r2SCAN+U run on rhombohedral LiIn2PuI6 in R3 finished: formation energy relative to the convex hull = 35 meV/atom, density = 4.91 g cm⁻³
r2SCAN run on cubic FeNiRuGe in F-43m finished: avg. Bader vol. (Fe) = 10.2 Å³, avg. Bader vol. (Ni) = 11.3 Å³, avg. Bader vol. (Ru) = 15.8 Å³, avg. Bader vol. (Ge) = 13.0 Å³
r2SCAN+rVV10 run on orthorhombic BaAcON in Pca21 finished: electric field gradient Vzz at Ba = 2.26 ×10²¹ V/m², EFG asymmetry parameter η at the Ba site = 0.89, abs(CQ) for Ba = 12.9 MHz, highest Ba NQR frequency = 7.26 MHz, electric field gradient Vzz at Ac = 4.52 ×10²¹ V/m², EFG asymmetry parameter η at the Ac site = 0.65
r2SCAN run on Na4CuAgAs2 in C2/m finished: elastic stiffness constant C46 = -0.3 GPa
r2SCAN run on tetragonal Sc2Mg2AuCd3 in P-4m2 finished: reflectance (λ = 450 nm) = 46 %, reflectance (λ = 550 nm) = 38 %, reflectance (λ = 633 nm) = 48 %, reflectance (λ = 650 nm) = 51 %
r2SCAN run on monoclinic ordered Y3PTe0.5Se1.5 in C2/m finished: elastic shear modulus = 48.5 GPa, modulus of elasticity = 121 GPa, Poisson's ratio = 0.24, density = 5.41 g cm⁻³, K = 77.9 GPa, universal elastic anisotropy (AU) = 0.76
r2SCAN run on hexagonal ordered LaNiSb0.5P0.5 in P-6m2 finished: ε2^inter(0.5 eV) = 19, ε2^inter(0.75 eV) = 19, ε2^inter(1 eV) = 23, ε2^inter(1.25 eV) = 17, ε2^inter(1.5 eV) = 14, ε2^inter(2 eV) = 17
r2SCAN run on orthorhombic LaRh2In4 in Pnma finished: g(EF) = 0.61 per eV per atom
r2SCAN run on orthorhombic SrMgAgAl2 in Imm2 finished: electric field gradient Vzz at Sr = 3.14 ×10²¹ V/m², EFG asymmetry parameter η at the Sr site = 0.19, abs(CQ) for Sr = 23.2 MHz, highest Sr NQR frequency = 3.85 MHz, electric field gradient Vzz at Mg = 0.30 ×10²¹ V/m², EFG asymmetry parameter η at the Mg site = 0.11
r2SCAN+rVV10 run on Ba3Ca2Bi3 in P63/mcm finished: volume per atom = 38.9 A^3/atom
r2SCAN run on Hf3CrPt12 in P4/mmm finished: avg. Bader vol. (Hf) = 11.3 Å³, avg. Bader vol. (Cr) = 10.0 Å³, avg. Bader vol. (Pt) = 17.4 Å³
r2SCAN run on orthorhombic Mg5Pt6Sb in Immm finished: shortest Mg–Pt bond length = 2.72 Å, shortest Pt–Sb bond length = 2.79 Å
r2SCAN run on HfNi6Si4 in P-6m2 finished: plasma energy = 3.15 eV, root-mean-square Fermi velocity = 2.44 ×10⁵ m/s, interconnect figure of merit ρλ = 15.0 ×10⁻¹⁶ Ω m², plasma frequency along the direction where it is lowest = 2.92 eV, maximum Drude plasma frequency = 3.57 eV, ρ × λ (best axis) = 11.5 ×10⁻¹⁶ Ω m²
r2SCAN run on Sr3Ag2Ge4 in C2/m finished: elastic stiffness constant C11 = 79.0 GPa, elastic stiffness constant C12 = 37.5 GPa, elastic stiffness constant C13 = 33.5 GPa, elastic stiffness constant C22 = 98.7 GPa, elastic stiffness constant C23 = 39.7 GPa, elastic stiffness constant C33 = 90.6 GPa
r2SCAN run on WMn2B in Cmcm (remark: metallic, and in good metals electrons carry most of the heat) finished: K/μ = 1.51, vl = 6.38 km s⁻¹, shear wave velocity = 3.78 km s⁻¹, mean sound velocity vm = 4.19 km s⁻¹, T_Debye = 564 K, κL,min = 1.6 W/(m K)
r2SCAN+rVV10 run on rhombohedral LiBa3US6 in R-3c finished: abs(CQ) for Ba = 33.4 MHz, highest Ba NQR frequency = 18.8 MHz, electric field gradient Vzz at S = -1.27 ×10²¹ V/m², EFG asymmetry parameter η at the S site = 0.19, abs(CQ) for S = 2.13 MHz, highest S NQR frequency = 1.07 MHz